First-principles data

Formula  System  Method  Remark  O 1s XPS binding energy shift (initial-state approximation) referenced to the mean of all O sites in the defect-free film [eV]  O 1s BE shift (initial state only, same atom, defective minus pristine) [eV]
a-InGaZnO4 (cooling rate 3 K/ps)  O atom (bonded to 1 In and 3 Zn; 3.87 Å from the defect) at an O vacancy holding two H (charge +2; as one H on metal and a hydroxyl; the missing O was bonded to 3 Ga; nearest metals Ga at 1.6 Å, Ga at 2.1 Å, Ga at 2.7 Å, Ga at 2.9 Å and In at 3.4 Å)  r2SCAN  not checked against measurements; a learned potential made the glass; includes a lasting rearrangement of the glass; without the cell's charged background, about 0.2 eV higher per unit of positive charge; with the core hole its sign may differ  0.18  -0.08
amorphous indium gallium zinc oxide with an atomic ratio of In:Ga:Zn = 2:1:1  O atom (bonded to 2 In and 2 Ga; 2.95 Å from the defect) at an O vacancy (charge 0; the missing O was bonded to 2 Ga and 1 Zn; nearest metals Ga at 1.4 Å, Ga at 1.5 Å, Zn at 2.1 Å, Ga at 2.8 Å and Ga at 3.7 Å)  r2SCAN  not checked against measurements; a learned potential made the glass; with the core hole its sign may differ  0.59  -0.31